Simulation summary

Calculations on Ti2TaW5 (space group C2/m, no. 12) (ε_biax = +4.5% in the (001) plane, all other strains zero) with DFT-r2SCAN yield a density of states within about 0.2 eV of the Fermi level of 0.918 states/eV per atom, an energy relative to the unstrained cell of 94.71 meV/atom and a mean in-plane stress, positive in tension of 19.10 GPa.
With r2SCAN+rVV10, we obtain for PdNiGe (space group P4/nmm, no. 129) a density of states within about 0.2 eV of the Fermi level of 0.150 states/eV per atom.
Calculations on NbMo2VSi4 (space group Pmm2, no. 25) with DFT-HSE06 yield a density of states within about 0.2 eV of the Fermi level of 0.398 states/eV per atom.
Calculations on HfIr2B2 (space group I4/mmm) with WC yield a density of states within about 0.2 eV of the Fermi level of 0.249 states/eV per atom.
With vdW-DF-C09, we obtain for TiAg2 (space group P4/nmm) a density of states within about 0.2 eV of the Fermi level of 0.414 states/eV per atom.
Calculations on Sr4Cd (space group Pm-3m, no. 221) with DFT-PBEsol yield a density of states within about 0.2 eV of the Fermi level of 1.546 states/eV per atom, a shear modulus (Hill average) of 4.31 GPa, a Young's modulus (Hill average) of 11.83 GPa, an elastic constant C11 of 24.99 GPa, an elastic constant C12 of 10.63 GPa and an elastic constant C44 of 3.02 GPa.
With DFT-r2SCAN, we obtain for Ca2Ni3As (space group R-3m, no. 166) (constrained to the Ca2Rh3As lattice) a density of states within about 0.2 eV of the Fermi level of 0.619 states/eV per atom.
With DFT (LDA), we obtain for Nb5Ga (space group P2/m, no. 10) (uniaxially strained by +1.5% along [100]) a density of states within about 0.2 eV of the Fermi level of 0.875 states/eV per atom.
Calculations on ScPdSn (space group F-43m, no. 216) (constrained to the ScNiSn lattice) with DFT-r2SCAN yield a density of states within about 0.2 eV of the Fermi level of 0.817 states/eV per atom, a mean Fermi velocity of 3.812 10⁵ m/s, a Drude plasma energy (mean over directions) of 4.586 eV and a resistivity times mean free path, ρλ (mean over directions) of 10.82 10⁻¹⁶ Ω m².
With DFT-r2SCAN, we obtain for RuPt (space group P4/mmm, no. 123) (constrained to the FePt lattice) a density of states within about 0.2 eV of the Fermi level of 1.261 states/eV per atom and a mean Fermi velocity of 5.205 10⁵ m/s.
Calculations on LaPdIn2Si (space group Imm2, no. 44) with DFT-r2SCAN yield a density of states within about 0.2 eV of the Fermi level of 0.245 states/eV per atom.
With DFT-PBEsol, we obtain for VIr3 (space group Pm-3m, no. 221) (external pressure of 3 GPa) a density of states within about 0.2 eV of the Fermi level of 0.548 states/eV per atom and a mean Fermi velocity of 4.773 10⁵ m/s.
With HISS, we obtain for Ag4Al3 (space group Immm, no. 71) (biaxial ε∥ = +1%, (001) plane) a density of states within about 0.2 eV of the Fermi level of 0.226 states/eV per atom, an energy relative to the unstrained cell of 1.451 meV/atom and a mean in-plane stress, positive in tension of 1.241 GPa.
With DFT-HSE06, we obtain for V2Ni2PtPd (space group Pmm2, no. 25) (biaxial ε∥ = -1.5%, (100) plane) a density of states within about 0.2 eV of the Fermi level of 0.567 states/eV per atom, an energy relative to the unstrained cell of 5.832 meV/atom and a mean in-plane stress, positive in tension of -4.432 GPa.
With MS-B86bl, we obtain for Cr2Mn3Al (space group P4/mmm) (+3% biaxial strain in the (001) plane) a density of states within about 0.2 eV of the Fermi level of 0.421 states/eV per atom, an energy relative to the unstrained cell of 24.61 meV/atom and a mean in-plane stress, positive in tension of 11.65 GPa.
With DFT-PBEsol, we obtain for Sc3RuGa3Ge2 (space group P-62m) a density of states within about 0.2 eV of the Fermi level of 0.299 states/eV per atom, a shear modulus (Hill average) of 67.23 GPa, a Young's modulus (Hill average) of 167.7 GPa, an elastic constant C11 of 180.2 GPa, an elastic constant C12 of 57.58 GPa and an elastic constant C13 of 82.28 GPa.